Computed values

| formula | space group | system | theory | remark | IP [eV] |
|---|---|---|---|---|---|
| BaV2F6 | P-31m | (11-20) surface, 11.0 Å film | HSE | not the ground state | 4.45 |
| (010) Ag<sub>2</sub>HgSiSeTe<sub>3</sub> surface | Cm | 4.4 Å thick layer | HSE | - | 5.59 |
| (100) Cs<sub>2</sub>TeCl<sub>4</sub>Br<sub>2</sub> surface | I4/mmm | 3.8 Å thick layer | r²SCAN | - | 6.50 |
| Cu2CdSiSe3Te | Cm | (010) surface, 8.2 Å film | HSE | - | 6.08 |
| (010) Pb<sub>2</sub>HgO<sub>2</sub>Cl<sub>2</sub> surface | C2/m | 3.9 Å thick layer | sX-LDA | - | 6.78 |
| monoclinic lithium uranium bromide Li2UBr6 | No. 12 | (110)-oriented surface, 11.4 Å thin film | r2SCAN+SOC | - | 5.91 |
| CaSn2Te3 | P-3m1 | (10-10) surface, 15.4 Å film | GGA-PBEsol | - | 4.80 |
| AgHg2InS4 | Cm | (010) surface, 8.2 Å film | GGA-PBEsol | - | 5.56 |
| CuAsO<sub>2</sub> | - | 2D form | HISS | - | 5.58 |
| PbCd3S4 | Cm | (010) surface, 10.5 Å film | r²SCAN | - | 5.55 |
| (110) Ag<sub>4</sub>SbSe<sub>4</sub> surface | C2/m | 7.4 Å thick layer | GGA-PBEsol | - | 5.38 |
| ScSe<sub>2</sub> | P-1 | 2D form, 3 layers thick | HISS+SOC | - | 6.83 |